{"compound": "gaseous MnH(CO)4⁻", "system": "doublet, anion of: tetracarbonylhydridomanganese", "method": "ωB97X-D3(BJ)", "Mn Hirshfeld charge [e]": -0.16, "H Hirshfeld charge [e]": -0.10, "algebraically smallest Hirshfeld charge of an individual carbon monoxide ligand [e]": -0.20, "most positive carbonyl ligand charge (Hirshfeld) [e]": -0.18, "Mn Hirshfeld spin population": 0.60, "H Hirshfeld spin population": 0.01}
{"compound": "gaseous MnBr(CO)⁺", "system": "sextet, cation of: bromo(carbonyl)manganese", "method": "ωB97X-D3(BJ)", "Mn Hirshfeld charge [e]": 0.75, "Br Hirshfeld charge [e]": -0.07, "sum of Hirshfeld atomic charges over the CO ligand [e]": 0.31, "Mn Hirshfeld spin population": 4.75, "Br Hirshfeld spin population": 0.19, "Hirshfeld spin population on the carbonyl ligand": 0.07}
{"compound": "gaseous MnS2⁻", "system": "quintet, anion of: manganese disulfide", "method": "ωB97X-D3(BJ)", "Mn Hirshfeld charge [e]": 0.16, "lowest S Hirshfeld atomic charge [e]": -0.68, "maximum Hirshfeld partial charge among the S atoms [e]": -0.47, "Mn Hirshfeld spin population": 4.52, "min. Hirshfeld spin on one S atom": -0.56, "highest S Hirshfeld spin population": 0.03}
{"compound": "gaseous MnI(CO)⁺", "system": "sextet, cation of: carbonyliodomanganese", "method": "ωB97X-D3(BJ)", "Mn Hirshfeld charge [e]": 0.69, "I Hirshfeld charge [e]": 0.01, "sum of Hirshfeld atomic charges over the CO ligand [e]": 0.31, "Mn Hirshfeld spin population": 4.75, "I Hirshfeld spin population": 0.19, "Hirshfeld spin population on the carbonyl ligand": 0.07}
{"compound": "gaseous MnMe⁻", "system": "sextet, anion of: methylmanganese", "method": "ωB97X-D3(BJ)", "Mn Hirshfeld charge [e]": -0.52, "Hirshfeld charge on the CH₃ ligand [e]": -0.48, "Mn Hirshfeld spin population": 4.94, "sum of Hirshfeld atomic spin populations over the methyl ligand": 0.06}
{"compound": "gaseous Mn(MeCp)(CO)2", "system": "name: dicarbonyl(methylcyclopentadienyl)manganese", "method": "ωB97X-D3(BJ)", "remark": "a ground state's spin is unsure", "Mn Hirshfeld charge [e]": 0.07, "Hirshfeld (stockholder) charge of the MeCp moiety [e]": 0.01, "net Hirshfeld charge of each carbonyl (CO) ligand [e]": -0.04, "Mn Hirshfeld spin population": 1.83, "methylcyclopentadienyl Hirshfeld spin population": 0.05, "Hirshfeld spin per CO": 0.06}
{"compound": "gaseous MnBr2", "system": "name: manganese dibromide", "method": "ωB97X-D3(BJ)", "Mn Hirshfeld charge [e]": 0.51, "net charge on each Br atom from Hirshfeld population analysis [e]": -0.26, "Mn Hirshfeld spin population": 4.76, "Hirshfeld spin population per Br atom": 0.12}
{"compound": "gaseous MnI(CO)5", "system": "name: pentacarbonyliodomanganese", "method": "ωB97X-D3(BJ)", "Mn Hirshfeld charge [e]": -0.06, "I Hirshfeld charge [e]": -0.20, "algebraically smallest Hirshfeld charge of an individual carbon monoxide ligand [e]": 0.01, "most positive carbonyl ligand charge (Hirshfeld) [e]": 0.06}
{"compound": "gaseous MnI(CO)2⁻", "system": "quartet, anion of: dicarbonyliodomanganese", "method": "ωB97X-D3(BJ)", "Mn Hirshfeld charge [e]": 0.01, "I Hirshfeld charge [e]": -0.45, "net Hirshfeld charge of each carbonyl (CO) ligand [e]": -0.28, "Mn Hirshfeld spin population": 3.54, "I Hirshfeld spin population": 0.09, "Hirshfeld spin per CO": -0.32}
{"compound": "gaseous MnMe(CO)2⁻", "system": "quartet, anion of: dicarbonyl(methyl)manganese", "method": "ωB97X-D3(BJ)", "Mn Hirshfeld charge [e]": 0.06, "Hirshfeld charge on the CH₃ ligand [e]": -0.40, "net Hirshfeld charge of each carbonyl (CO) ligand [e]": -0.33, "Mn Hirshfeld spin population": 3.67, "sum of Hirshfeld atomic spin populations over the methyl ligand": 0.05, "Hirshfeld spin per CO": -0.36}
{"compound": "gaseous MnCpF", "system": "name: (cyclopentadienyl)fluoromanganese", "method": "ωB97X-D3(BJ)", "Mn Hirshfeld charge [e]": 0.52, "sum of Hirshfeld atomic charges over the C5H5 ligand [e]": -0.15, "F Hirshfeld charge [e]": -0.37, "Mn Hirshfeld spin population": 4.60, "Hirshfeld spin population ρ_s(Cp)": 0.27, "F Hirshfeld spin population": 0.12}
{"compound": "gaseous Mn(OH)(CO)3", "system": "name: tricarbonyl(hydroxo)manganese", "method": "ωB97X-D3(BJ)", "Mn Hirshfeld charge [e]": 0.17, "Hirshfeld charge on the OH ligand [e]": -0.15, "algebraically smallest Hirshfeld charge of an individual carbon monoxide ligand [e]": -0.01, "most positive carbonyl ligand charge (Hirshfeld) [e]": 0.00}